alpha-quartz GeO2 in P3121, N on O's site next to N on O's site, charge -1, spin 1/2, about C1 symmetry, nucleus: Ge with 1 N at 1.75 Å and 3 O at 1.77 to 1.79 Å, 4.39 Å from the atom with the most spin | DD-PBE0 on HSE06 geometries (remark: this charge is never the stable one; the isotropic part lacks core polarization) | ⁷³Ge isotropic HF parameter a: -10.2 MHz | ⁷³Ge dipolar hyperfine constant T (A∥ = a_iso + 2T): -0.70 MHz
zinc-blende SiGe, Y_Si center, an ordered alloy, charge 0, spin 1/2, about Cs symmetry, nucleus: Ge with 4 Si at 2.39 to 2.42 Å, 3.19 Å from the atom with the most spin, mean of 2 alike | r2SCAN on HSE06 geometries (remark: sensitive to the k-mesh; rough, as it's sensitive to the k-mesh; the isotropic part lacks core polarization) | ⁷³Ge isotropic HF parameter a: -9.01 MHz | ⁷³Ge dipolar hyperfine constant T (A∥ = a_iso + 2T): -0.90 MHz
diamond-cubic Ge, C_Ge-V_Ge associate, at the measured lattice, charge -2, spin 1, about Cs symmetry, nucleus: Ge with 4 Ge at 2.46 to 2.52 Å, 4.87 Å from the atom with the most spin, mean of 2 alike | r2SCAN on HSE06 geometries (remark: the isotropic part lacks core polarization) | ⁷³Ge isotropic HF parameter a: -13.7 MHz | ⁷³Ge dipolar hyperfine constant T (A∥ = a_iso + 2T): -1.70 MHz
monoclinic Ga2O3, Ge_Ga-Zn_Ga associate, charge +1, spin 1/2, on the Ga site with 4 O at a mean 1.84 Å and the Ga site with 4 O at a mean 1.84 Å, about C1 symmetry, nucleus: Ge with 4 O at 1.74 to 1.78 Å, part of the defect, 4.73 Å from the atom with the most spin | DD-PBE0 on HSE06 geometries (remark: the isotropic part lacks core polarization) | ⁷³Ge isotropic HF parameter a: 0.11 MHz | ⁷³Ge dipolar hyperfine constant T (A∥ = a_iso + 2T): -0.02 MHz
wurtzite AlN in P63mc, Ge on Al's site next to Y on Al's site, charge 0, spin 1/2, about C1 symmetry, nucleus: Ge with 4 N at 1.91 to 1.96 Å, part of the defect and with the most spin | r2SCAN on HSE06 geometries (remark: this charge is never the stable one; the isotropic part lacks core polarization) | ⁷³Ge isotropic HF parameter a: -275 MHz | ⁷³Ge dipolar hyperfine constant T (A∥ = a_iso + 2T): -10.5 MHz
A-La2O3, Ge_La-O_i associate, charge +2, spin 1/2, about C1 symmetry, nucleus: Ge with 4 O at 1.76 to 1.81 Å, part of the defect, 2.79 Å from the atom with the most spin | DD-PBE0 on HSE06 geometries (remark: the isotropic part lacks core polarization) | ⁷³Ge isotropic HF parameter a: 1.54 MHz | ⁷³Ge dipolar hyperfine constant T (A∥ = a_iso + 2T): -0.03 MHz
alpha-Al2O3, Ge_Al-N_O associate, charge +1, spin 1/2, about C1 symmetry, nucleus: Ge with 1 N at 1.85 Å and 5 O at 1.85 to 1.99 Å, part of the defect, 1.85 Å from the atom with the most spin | PBEsol on HSE06 geometries (remark: the isotropic part lacks core polarization) | ⁷³Ge isotropic HF parameter a: 17.4 MHz | ⁷³Ge dipolar hyperfine constant T (A∥ = a_iso + 2T): 0.23 MHz
diamond (C), Ge_C-V_C associate, charge -1, spin 1/2, about C2h symmetry, nucleus: Ge with 6 C at 2.00 to 2.02 Å, part of the defect, 2.02 Å from the atom with the most spin | DD-PBE0 on HSE06 geometries (remark: the isotropic part lacks core polarization) | ⁷³Ge isotropic HF parameter a: 43.2 MHz | ⁷³Ge dipolar hyperfine constant T (A∥ = a_iso + 2T): -0.84 MHz
bixbyite In2O3 in Ia-3, cubic, Ge_In-Zn_In associate, charge +1, spin 1/2, on the In site with 6 O at a mean 2.18 Å and the In site with 6 O at a mean 2.19 Å, about C1 symmetry, nucleus: Ge with 6 O at 1.89 to 1.98 Å, part of the defect, 5.23 Å from the atom with the most spin | HSE06 (remark: a lower, rearranged state exists; the isotropic part lacks core polarization) | ⁷³Ge isotropic HF parameter a: 0.21 MHz | ⁷³Ge dipolar hyperfine constant T (A∥ = a_iso + 2T): -0.02 MHz
monoclinic ZrO2 in P21/c, Ge on Zr's site next to Ge on Zr's site, charge +1, spin 1/2, about Ci symmetry, nucleus: Ge with 5 O at 1.82 to 1.96 Å, part of the defect, 1.85 Å from the atom with the most spin, mean of 2 alike | DD-PBE0 on HSE06 geometries (remark: the isotropic part lacks core polarization) | ⁷³Ge isotropic HF parameter a: 11.6 MHz | ⁷³Ge dipolar hyperfine constant T (A∥ = a_iso + 2T): 0.23 MHz
zinc-blende GaP in F-43m, Ge on P's site, charge 0, spin 1/2, about C1 symmetry, nucleus: Ge with 4 Ga at 2.38 to 2.52 Å, part of the defect and with the most spin | HSE06 (remark: sensitive to the k-mesh; the isotropic part lacks core polarization) | ⁷³Ge isotropic HF parameter a: 7.52 MHz | ⁷³Ge dipolar hyperfine constant T (A∥ = a_iso + 2T): -15.7 MHz
beta-Si3N4, Ge_Si-Si_N associate, charge +2, spin 1/2, on the N site with 3 Si at a mean 1.74 Å, about Cs symmetry, nucleus: Ge with 5 N at 2.50 to 2.87 Å and 3 Si at 2.50 to 2.83 Å, part of the defect and with the most spin | r2SCAN on HSE06 geometries (remark: the isotropic part lacks core polarization) | ⁷³Ge isotropic HF parameter a: 21.0 MHz | ⁷³Ge dipolar hyperfine constant T (A∥ = a_iso + 2T): -21.3 MHz